Calculated properties

1. clean Pt(111), reaction Ru(tmm)(CO)3 → Ru(tmm)(CO)2* + CO* (Ru(tmm)(CO)3 = tricarbonyl(trimethylenemethane)ruthenium) at a full inhibitor layer of ethanol (bound by EtOH → C2H5O* + ½ H2; 4.2 per nm²), less one molecule per cell,, 1.67 nm² cell, gas at 10 Pa: transition-state theory on optB88-vdW//r2SCAN+rVV10 (remark: not checked against measurements; from a constrained structure, not a true saddle; the product can fall back, so it assumes a further step that takes 1 s; the top may be a constrained point on the way into the layer; with estimated vibrations) log10 of the net rate per site in s⁻¹ at 150 °C, ignoring competing reactions -11.8, log10 of the net rate per site in s⁻¹ at 250 °C, ignoring competing reactions -12.1, log10 of the net rate per site in s⁻¹ at 350 °C, ignoring competing reactions -12.3
2. α-cristobalite SiO2(101) with single silanols (one OH per surface Si) at 4.9 per nm², reaction O-Sn(NMe2)3* → O-SnH(NMe2)2* + MeN=CH2 (β-hydride elimination; following O-H* + Sn(NMe2)4 → O-Sn(NMe2)3* + HNMe2; the grafted Sn is bonded to one O of the surface), 1.63 nm² cell: ωB97M-V//r2SCAN+rVV10 with a CCSD(T) cluster correction (remark: not checked against measurements; other bonds change too) reverse barrier from the adsorbed products 2.00 eV
3. polar orthorhombic Hf0.5Zr0.5O2 with both Ge substitution (6.25% of cation sites) and uncompensated O-site vacancies (3.12% of O sites), stress-free, one quasi-random Hf15Zr15Ge2O62 cell, single domain, axis 1 the long one and 3 along the polarization as counted from fluorite: r2SCAN+rVV10 clamped-ion component C33 of the elastic tensor 420 GPa
4. tungsten disilicide (WSi2) (I4/mmm, #139), substrate-free layer, 2.27 nm thick, parallel to the (110) plane, 10 atomic layers: RPBE on rescaled r2SCAN geometries (remark: this method missed its lab check on elements' work functions) work function 4.14 eV
5. monoclinic HfO2 (P21/c), interstitial N next to interstitial N, charge +2, at a 3-fold site of O, C1 symmetry, local vibrational mode: the 3rd highest of 4: r2SCAN (remark: its lab check passed, but had no case like this) ¹⁴N → ¹⁵N isotope shift of the harmonic frequency with both defect N atoms substituted -26.1 cm^-1, harmonic isotopic shift on replacing ¹⁶O with ¹⁸O at a site 1.35 Å from the defect's N -10.7 cm^-1
6. free pair of neutral fluorine and lutetium atoms, lowest electronic state found, head-on collision, by centre-of-mass energy: scalar-relativistic CCSD(T) (remark: not checked against measurements) distance of closest approach at 1 eV 1.398 Å, distance of closest approach at 3 eV 1.360 Å, distance of closest approach at 10 eV 1.263 Å, distance of closest approach at 30 eV 1.104 Å, distance of closest approach at 100 eV 0.883 Å, distance of closest approach at 300 eV 0.687 Å
7. reaction Al(iPr-amd)(CH3)* → Al(iPr-amd)* + CH3* on Cu(111), iPr-amd: N,N'-diisopropylacetamidinate: harmonic transition-state theory on r2SCAN+rVV10//rev-vdW-DF2 (remark: the same calculation in rev-vdW-DF2 missed its lab check on barriers) log10(k_f/s⁻¹) at 200 °C 6.8, log10(k_f/s⁻¹) at 300 °C 7.9, log10(k_f/s⁻¹) at 400 °C 8.7, lg(k_rev/s⁻¹) at 300 °C, site-normalised, unit coverages 9.3
8. the reactant complex of the gas-phase abstraction MoBr4 + SiH3 → MoBr3 + SiH3Br, quartet: r2SCAN-D4//ωB97X-D3(BJ) (remark: not checked against measurements) enthalpy at 298 K with respect to the infinitely separated reactants -55.2 kJ mol⁻¹
9. Mo_W–H_ad complex in free-standing monolayer 2H-WSe2: r2SCAN+rVV10 + spin-orbit coupling (remark: the same atoms are lower as another defect; such values missed their lab check) E(0/+) - E_VBM 0.35 eV, E_CBM - E(0/+) 1.07 eV, charge-state transition energy E(+1/0) on the absolute vacuum scale -4.74 eV, E(-/0) - E_VBM 1.25 eV, E_CBM - E(-/0) 0.16 eV, charge-state transition energy E(0/-1) on the absolute vacuum scale -3.84 eV
10. Si2N2O (Cmc21), P on Si's site next to interstitial H, charge -2: r2SCAN (remark: such values missed their lab check) N 1s binding energy shift from the defect-free crystal in the initial-state approximation, for one atom 1.7 Å from the defect centre (lower value of 2 site types at this distance) -1.94 eV, N 1s BE(defective) − BE(pristine), initial state only, single atom, higher-valued of 2 kinds of site at 1.7 Å from the defect centre -1.55 eV, N 1s XPS binding energy shift from the pristine host (initial-state approximation, one atom 1.8 Å away from the defect center) -1.81 eV, O 1s XPS binding energy shift from the pristine host (initial-state approximation, one atom 2.1 Å away from the defect center) -4.03 eV, Si 2p XPS binding energy shift from the pristine host (initial-state approximation, one atom 2.7 Å away from the defect center) -1.42 eV, Si 2p binding energy shift from the defect-free crystal in the initial-state approximation, for one atom 2.9 Å from the defect centre (lower value of 2 site types at this distance) -1.81 eV
11. beta-silicon nitride, complex formed by a H interstitial defect and an O interstitial defect, net spin 0 μB at charge +1 and 1 μB at charge 0: HSE06 (remark: one charge is never the lowest (negative U)) mass-weighted atomic displacement between the relaxed +1 and 0 charge states 2.81 amu^½ Å, maximum ionic displacement between the +1 and 0 charge states 0.53 Å
12. bare C54 TiSi2(001) surface, aniline adsorbed, 1.57 nm² cell: transition-state theory on rev-vdW-DF2//r2SCAN+rVV10 (remark: not checked against measurements; includes a rearrangement of the surface; the slab has a lower form) Arrhenius E_a for molecular desorption at 250 °C 1.42 eV, log10 of the rate coefficient for molecular desorption in s⁻¹ at 150 °C 0.9, log10 of the rate coefficient for molecular desorption in s⁻¹ at 250 °C 4.1, log10 of the rate coefficient for molecular desorption in s⁻¹ at 350 °C 6.3, log10 of the rate coefficient for molecular desorption in s⁻¹ at 450 °C 7.9
13. initially bare monoclinic ZrO2(-111), after adsorbing 10.5 HF per nm², 1.33 nm² cell: rev-vdW-DF2//r2SCAN+rVV10 (remark: a rebuilt layer, which a real surface needn't reach) vacuum potential energy step change from the unmodified surface, relative to the deep-slab potential 0.11 eV
14. amorphous 2:1:1 indium-gallium-zinc oxide, Ga atom (with a share of the trapped electrons; neighbours O at 1.89, 1.90 and 1.96 Å; nearest metal In at 2.87 Å; 1.43 Å from the defect) at an O vacancy (charge 0; the missing O was bonded to 1 In, 1 Ga and 1 Zn; nearest metals Ga at 1.4 Å, In at 1.8 Å, Zn at 2.0 Å, In at 3.6 Å and In at 3.8 Å): r2SCAN ΔSCF (remark: not checked against measurements; a learned potential made the glass) gallium 2p core-level binding energy minus its mean value in the film without defects -0.53 eV
15. TaI4 adsorbed on the Al-terminated Al3Ta(110) surface: optB88-vdW//rev-vdW-DF2 (remark: the same calculation in rev-vdW-DF2 missed its lab check on binding energies) free energy of adsorption with harmonic vibrational contributions at 200 °C and 10 Pa -2.05 eV, free energy of adsorption with harmonic vibrational contributions at 300 °C and 10 Pa -1.77 eV, free energy of adsorption with harmonic vibrational contributions at 400 °C and 10 Pa -1.48 eV
16. ordered Sc0.125Al0.875N (Cm, #8), La substitutional on Sc, an ordered alloy: DD-RSH-CAM (remark: the carriers may be the host's own; a charge may not be stable) maximum stable charge state 2 e
17. clean Ir(111), surface Ir atom (bonded to 9 Ir, and to F of the adsorbate; level with the adsorbate-free surface's top heavy atom; one of 2 alike) beside reacted XeF2 (split into Xe (on Ir) and 2 × F (on Ir)), coverage 0.98 per nm²: RPBE ΔSCF on r2SCAN+rVV10 geometries (remark: its lab check passed, but had no case like this; other products may be lower) Ir 4f7/2 binding energy (referenced to the Fermi level, calibrated to one measured line) 60.91 eV, ΔBE(Ir 4f7/2) vs. the substrate peak 0.10 eV
18. cobalt monosilicide (CoSi) (P213, #198), substrate-free layer, 1.1 nm thick, parallel to the (100) plane, 20 atomic layers, both faces Co/Si-terminated and cut 0.87 Å above the next Co/Si layer, 300 K, current along the less conductive in-plane <100> axis: PBEsol on rescaled r2SCAN geometries (remark: not checked against measurements; functionals differ widely on its moments) width-normalised ballistic conductance for a chemical potential shift of -0.2 eV 4.27 G₀/nm, width-normalised ballistic conductance for a chemical potential shift of -0.1 eV 2.94 G₀/nm, width-normalised ballistic conductance for a chemical potential shift of +0.1 eV 4.79 G₀/nm, width-normalised ballistic conductance for a chemical potential shift of +0.2 eV 3.53 G₀/nm
19. amorphous TiO2 with 4.1 OH/nm², reaction TiCl4 → TiCl3* + Cl*, 1.46 nm² cell: ωB97M-V//r2SCAN+rVV10 (remark: not checked against measurements; one patch of a glass that a learned potential made) adsorbed-product state energy with respect to the isolated reactants -1.19 eV
20. clean TiN(100), reaction Ru(dmbd)(CO)3 → Ru(dmbd)(CO)2* + CO* (Ru(dmbd)(CO)3 = tricarbonyl(2,3-dimethylbutadiene)ruthenium) at a full inhibitor layer of aniline (bound by aniline → C6H6N* + ½ H2; 4.5 per nm²), less one molecule per cell,, 1.78 nm² cell, gas at 10 Pa: transition-state theory on rev-vdW-DF2//r2SCAN+rVV10 (remark: not checked against measurements; the product can fall back, so it assumes a further step that takes 1 s; with estimated vibrations) log10 of the net rate per site in s⁻¹ at 150 °C, ignoring competing reactions -27.4, log10 of the net rate per site in s⁻¹ at 250 °C, ignoring competing reactions -25.3, log10 of the net rate per site in s⁻¹ at 350 °C, ignoring competing reactions -23.8
21. rutile TiO2 with 1 Pb_Ti and 1 V_O per 16-f.u. cell, lowest arrangement found, stress-free, space group Cm, the ideal rutile cell's axes a ≤ b, single domain at 0 K and fixed strain: PBEsol (remark: the same calculation in r2SCAN+rVV10 missed its lab check; the rutile cell is partly reconstructed; the rutile cell can't hold a distortion that may lower it; the cell is polar, so this may be a frozen ferroelectric's response; undoped rutile TiO2 comes out much too soft) mean static dielectric constant ε_0 139, static κ along the a axis 98.5, static ε_r along b 98.5, static k value in the c direction 221
22. non-crystalline In-Ga oxide of metal composition In:Ga = 3:1, In atom (neighbours O at 2.09, 2.13, 2.17, 2.17 and 2.22 Å; nearest metal In at 3.23 Å; 2.77 Å from the defect) at an O vacancy (charge +2; the missing O was bonded to 3 In; nearest metals In at 2.3 Å, In at 2.4 Å, In at 2.5 Å, In at 2.8 Å and Ga at 3.7 Å): r2SCAN ΔSCF (remark: not checked against measurements; a learned potential made the glass; without the cell's charged background, about 0.2 eV higher per unit of positive charge) indium 3d core-level binding energy minus its mean value in the film without defects 0.43 eV
23. gaseous H2CN, name: methaniminyl radical: ωB97X-D3(BJ) harmonic vibrational frequency of mode 1 of 6 (ascending order) 941 cm^-1, harmonic vibrational frequency of mode 2 of 6 (ascending order) 1013 cm^-1, harmonic vibrational frequency of mode 3 of 6 (ascending order) 1385 cm^-1, harmonic vibrational frequency of mode 4 of 6 (ascending order) 1755 cm^-1, harmonic vibrational frequency of mode 5 of 6 (ascending order) 3012 cm^-1, harmonic vibrational frequency of mode 6 of 6 (ascending order) 3080 cm^-1
24. short-circuited Pt(111)/wurtzite Al0.67Sc0.33N(0001)/Pt(111) capacitor, 8 cation planes thick, ordered alloy with zigzag chains of the rarer cation, fcc Pt strained to fit the film, abrupt single-domain model, with 1/3 N removed and 1/3 O added for each outermost cation at its top interface, polarized away from the top interface: TASK on r2SCAN+rVV10 geometries (remark: not checked against measurements) through-thickness electric field in the film (positive along P, negative against it) 1.2 MV/cm